crystal	symmetry	theory	remark	mixing energy relative to NiCu₂ and CoCu₂ in the P3̄m1 structure [meV/atom]
CoNiCu₄	P2/m, #10	HSE	doubtful	-66.29